Computed values

At the an independent-particle absorption spectrum (r²SCAN, shifted to HSE06's gap) level, Ba$_{2}$HfSbO$_{6}$ (Cmmm) (gap: HSE06, wavelength: 589, thickness: 500) shows a calculated absorption onset relative to the band gap of 0.40 eV, an index of refraction at 589 nm of 2.32 and a birefringence Δn at 589 nm of 0.279.

At the r²SCAN+rVV10 level, Na$_{2}$Ba$_{3}$Te$_{2}$F$_{4}$ (I4/mmm) shows a net spin moment of 0.00 μB/atom.

At the r²SCAN level, B1 titanium carbide shows a flat-surface absorptance averaged over the solar spectrum of 49 %, a −Re(ε)/Im(ε) at a wavelength of 633 nm of 0.00, a reflectance at 633 nm of 48 %, a reflectance contrast between polarisations at 633 nm of 0 points, an ω$_{p}$,mid/ω$_{p}$,max (principal values) of 1 and a luminous transmittance in daylight (10 nm film) of 26 %.

At the GGA-PBEsol level, MgPoF$_{6}$ (R-3) shows a volumetric mass density of 4.52 g/cc.

According to Boltzmann equation in r²SCAN, NdTaO4 (C2/c) (temperature: 300) has an average lattice thermal conductivity at 300 K (r2SCAN) of 4.27 W/m-K, a lowest directional κ$_{L}$ at 300 K (r2SCAN, phonon BTE) of 3.50 W/m-K, a max/min LTC anisotropy at 300 K (DFT-r2SCAN + BTE) of 1.42, a mean relative phonon linewidth at 300 K (r2SCAN) of 2.7 % and a ratio of coherence conductivity κ$_{c}$ to total lattice thermal conductivity κ$_{L}$ at 300 K (BTE with the r2SCAN functional) of 9 %.

At the r²SCAN level, BiRuTe (P2$_{1}$/c) shows a volume per atom of 23.6 Å^3/atom.

According to phonons alone in r²SCAN, at 300 K, NaIn3 (Pm-3m) has an electron mean free path λ at 300 K (r2SCAN) of 7.8 nm.

According to r²SCAN+rVV10, averaged at 300 K, CsTaS3 (P63mc) has an average hole effective mass of 1.24 m_e.

At the r²SCAN+rVV10 level, Cs$_{2}$LiVO$_{4}$ (Cmc2$_{1}$) shows a volumetric mass density of 4.38 g/cc, an energy above the lowest-energy combination of other phases of -27 meV atom⁻¹ and a cohesion energy of 4.93 eV atom⁻¹.

According to r²SCAN, AlB2-type ScB2 (P6/mmm) has an Allen-Dynes logarithmic average frequency ω$_{ln}$ calculated with the r2SCAN functional of 53.5 meV, a London magnetic penetration depth of the defect-free crystal from r2SCAN of 41 nm, an intrinsic coherence length ξ$_{0}$ from r²SCAN of 6556 nm and a r2SCAN-calculated λ × mean-squared phonon energy of 1171 meV².

At the r²SCAN level, LaCdInGa2 (I-4m2) shows a volume per atom of 22.9 Å^3/atom.

At the r²SCAN level, PtGe$_{2}$ (platinum digermanide) (Pnnm) shows a net spin moment of 0.00 μB/atom.

According to r²SCAN, Lu2O2IBr (R-3m) has an electron effective mass for density of states calculations of 2.68 m_e, a smallest principal value of the conduction-band effective mass tensor of 0.87 m_e, a largest principal value of the conduction-band effective mass tensor of 5.86 m_e, a splitting between the lowest and next conduction bands at the conduction band minimum of 0.40 eV, a hole density-of-states effective mass of 1.90 m_e and a m$_{h}$* along the lightest direction of 0.62 m_e.

According to r²SCAN, Rb$_{3}$AsO$_{4}$ (rubidium arsenate) (Pnma) has an optical dielectric constant of 2.54.

At the HSE level, GaGeTe$_{2}$ (R3m) shows a calculated VBM–CBM gap of 0.20 eV.

At the HSE level, KAgRe$_{2}$O$_{8}$ (I-4) shows a calculated VBM–CBM gap of 4.17 eV.